DFT results

With HSE06, we obtain for LiIr$_2$Zr [P4/mmm] a ΔE$_f$ of -0.64 eV per atom. With r2SCAN, we obtain for ordered Ba$_{1.5}$Sr$_{0.5}$Ag$_2$Se$_3$ [Cm] (biaxial ε$_∥$ = -1%, (100) plane) (remark: without LO-TO splitting) a maximum zone-center phonon frequency (no LO-TO splitting) of 175 cm^-1. Calculations on V$_2$WTaS$_8$ [Pmm2] (biaxial ε$_∥$ = +2.4%, (010) plane) with rVV10 yield a volume per atom of 19.4 Å3/atom. Calculations on D1a Ni$_4$Mo with LDA yield a density of states within about 0.4 eV of the Fermi energy of 1.042 states/eV per atom. Calculations on TlK$_2$CsF$_4$ [Cm] with LDA yield a harmonic mean of the directional hole effective masses of 0.707 m_e and a formation energy referenced to the R3m phases of Cs$_3$TlF$_4$ and K$_3$TlF$_4$ of 43.99 meV atom⁻¹. With PBEsol, we obtain for CdK$_2$Te$_2$ [Ibam] a volume per atom of 37.3 Å3/atom. Calculations on CrB-type YGe with SevenNet-l3i5 (machine-learned potential) yield a volume per atom of 23.0 Å3/atom. With HSE12s, we obtain for SnPd$_5$ [C2/m] (biaxial ε$_∥$ = -3%, (010) plane) a density of states within about 0.2 eV of the Fermi energy of 0.345 states/eV per atom, a strain energy of 15.39 meV atom⁻¹ and an average in-plane stress (σ$_{xx}$ + σ$_{yy}$)/2 (tensile > 0) of -6.158 GPa.